Pca2₁ ZrO$_{2}$ with 6.25% Ta on cation sites and 3.12% N on anion sites, fully relaxed, one Zr$_{30}$Ta$_{2}$O$_{62}$N$_{2}$ special quasirandom structure (SQS), single-domain, x_1 along the long axis and x_3 along P, with P referenced to fluorite; r2SCAN+rVV10 (remark: not checked against measurements); d33 piezoelectric coefficient -2.2 pm/V; d31 piezoelectric coefficient -3.4 pm/V; d32 piezoelectric coefficient -3.2 pm/V; d15 piezoelectric coefficient -3.7 pm/V; d24 piezoelectric coefficient 8.9 pm/V; piezoelectric strain coefficient d33,f of a laterally clamped film, along c -4.22 pm/V
α-cristobalite SiO$_{2}$(101) slab terminated by 2.4 Me3SiO and 2.4 OH groups per nm² of surface, Br atom (bonded to Hf; accepting an H bond from O; one of 4 alike) of intact adsorbed HfBr4, adsorbed at a surface density of 0.61 × 10¹⁴ per cm²; r2SCAN on r2SCAN+rVV10 geometries (remark: one of several forms of this termination); ground-state QTAIM charge of Br -0.60 e; Bader charge of Br with the core hole (hole charge included) 0.08 e; adsorbate's uptake of Bader electrons in response to core ionisation (overstates the charge transfer) 0.14; range (max − min) of Br 3d5/2 shifts over like atoms in the initial-state approximation 0.42 eV